## bare TiN(100), reaction Mo(MeCp)(CO)2(NO) → O* + C8H7MoNO2* (Mo(MeCp)(CO)2(NO) = dicarbonyl(methylcyclopentadienyl)(nitrosyl)molybdenum) at a full inhibitor layer of aniline (bound by aniline → C6H6N* + ½ H2; 4.5 per nm²), less one molecule per cell,, 1.78 nm² cell, gas at 10 Pa
transition-state theory on rev-vdW-DF2//r2SCAN+rVV10 results
remark: not checked against measurements; from a constrained structure, not a true saddle; its electronic state is in doubt; other bonds change too; the top may be a constrained point on the way into the layer; with estimated vibrations
common logarithm of the net per-site reaction rate in s⁻¹ at 150 °C, competition from other reactions ignored: -3.6
common logarithm of the net per-site reaction rate in s⁻¹ at 250 °C, competition from other reactions ignored: -3.3
common logarithm of the net per-site reaction rate in s⁻¹ at 350 °C, competition from other reactions ignored: -3.1

## Ru(0001), with a quarter layer of O in hcp hollows (2×2), reaction HfCp(NMe2)3 → Hf(C5H5)(NMe2)2* + NMe2* (HfCp(NMe2)3 = (cyclopentadienyl)tris(dimethylamido)hafnium), 1.01 nm² cell, gas at 10 Pa
transition-state theory on r2SCAN+rVV10 results
remark: this method missed its lab check on sticking probabilities; crowded by its periodic images; the adsorbed molecule has a nearly broken bond; the product can fall back, so it assumes a further step that takes 1 s
common logarithm of the net per-site reaction rate in s⁻¹ at 150 °C, competition from other reactions ignored: 4.1
common logarithm of the net per-site reaction rate in s⁻¹ at 250 °C, competition from other reactions ignored: 4.1
common logarithm of the net per-site reaction rate in s⁻¹ at 350 °C, competition from other reactions ignored: 3.8
common logarithm of the net per-site reaction rate in s⁻¹ at 450 °C, competition from other reactions ignored: 1.2

## amorphous HfO2 surface bearing 6.7 OH groups per nm², reaction LaCp3 → La(C5H5)2* + C5H5* (LaCp3 = tris(cyclopentadienyl)lanthanum), A = 1.19 nm², P = 10 Pa
transition-state theory on HSE06-D3(BJ)//r2SCAN+rVV10 results
remark: r2SCAN+rVV10 missed its lab check on sticking probabilities; one patch of a glass that a learned potential made; the product can fall back, so it assumes a further step that takes 1 s; with estimated vibrations
common logarithm of the net per-site reaction rate in s⁻¹ at 150 °C, competition from other reactions ignored: -1.0
common logarithm of the net per-site reaction rate in s⁻¹ at 250 °C, competition from other reactions ignored: -0.9
common logarithm of the net per-site reaction rate in s⁻¹ at 350 °C, competition from other reactions ignored: -1.4
common logarithm of the net per-site reaction rate in s⁻¹ at 450 °C, competition from other reactions ignored: -3.2

## amorphous SiO2 surface bearing 4.1 OH groups per nm², reaction [C8H17O3P]H* + HfCl4 → [C8H17O3P]HfCl3* + HCl at a full inhibitor layer of octylphosphonic acid (bound by OctPO3H2 + OH* → PC8H18O3* + H2O; 4.1 per nm²), less one molecule per cell,, A = 1.45 nm², P = 10 Pa
transition-state theory on r2SCAN+rVV10 results
remark: not checked against measurements; a higher saddle may lie on the way; from a constrained structure, not a true saddle; one patch of a glass that a learned potential made; the products lie above the transition state; the reference layer relaxed to a lower form; the separated products may be too high; the slab has a lower form; with estimated vibrations
common logarithm of the net per-site reaction rate in s⁻¹ at 150 °C, competition from other reactions ignored: 3.2
common logarithm of the net per-site reaction rate in s⁻¹ at 250 °C, competition from other reactions ignored: 2.6
common logarithm of the net per-site reaction rate in s⁻¹ at 350 °C, competition from other reactions ignored: 2.2

## bare W(110), reaction Hf(NMe2)4 → C8H23HfN4* + H* (by C-H scission; Hf(NMe2)4 = tetrakis(dimethylamido)hafnium) at a full inhibitor layer of octylphosphonic acid (bound by OctPO3H2 → PC8H18O3* + ½ H2; 5.4 per nm²), 1.48 nm² cell, gas at 10 Pa
transition-state theory on optB88-vdW//r2SCAN+rVV10 results
remark: not checked against measurements; a surface atom is drawn up, over an unknown barrier; from a constrained structure, not a true saddle; its electronic state is in doubt; the final products' energy is unknown; with estimated vibrations
common logarithm of the net per-site reaction rate in s⁻¹ at 150 °C, competition from other reactions ignored: -152.5
common logarithm of the net per-site reaction rate in s⁻¹ at 250 °C, competition from other reactions ignored: -124.7
common logarithm of the net per-site reaction rate in s⁻¹ at 350 °C, competition from other reactions ignored: -105.7

## (110) face of molybdenum with a half monolayer of atomic oxygen adsorbed in threefold hollow positions (2×1 periodicity), reaction MoO2Cl2 → MoOCl2* + O* at a full inhibitor layer of butanethiol (bound by BuSH → C4H9S* + ½ H2; 5.0 per nm²), less one molecule per cell,, A = 1.82 nm², P = 10 Pa
transition-state theory on optB88-vdW//r2SCAN+rVV10 results
remark: not checked against measurements; from a constrained structure, not a true saddle; the inhibitors move aside, over an unknown barrier; the product can fall back, so it assumes a further step that takes 1 s; the reference layer relaxed to a lower form; the top may be a constrained point on the way into the layer; with estimated vibrations
common logarithm of the net per-site reaction rate in s⁻¹ at 250 °C, competition from other reactions ignored: -2.2
common logarithm of the net per-site reaction rate in s⁻¹ at 400 °C, competition from other reactions ignored: -4.5
common logarithm of the net per-site reaction rate in s⁻¹ at 550 °C, competition from other reactions ignored: -6.2

## clean copper (111) surface, reaction Ru(PhEt)(Et-chd) → Ru(Et-chd)* + PhEt* (Ru(PhEt)(Et-chd) = (1-ethyl-1,4-cyclohexadiene)(ethylbenzene)ruthenium) at a full inhibitor layer of butanethiol (bound by BuSH → C4H9S* + ½ H2; 6.1 per nm²), less one molecule per cell,, A = 1.48 nm², P = 10 Pa
transition-state theory on r2SCAN+rVV10 results
remark: not checked against measurements; a surface atom is drawn up, over an unknown barrier; from a constrained structure, not a true saddle; the final products' energy is unknown; the inhibitors move aside, over an unknown barrier; with estimated vibrations
common logarithm of the net per-site reaction rate in s⁻¹ at 150 °C, competition from other reactions ignored: -38.5
common logarithm of the net per-site reaction rate in s⁻¹ at 250 °C, competition from other reactions ignored: -31.4
common logarithm of the net per-site reaction rate in s⁻¹ at 350 °C, competition from other reactions ignored: -26.5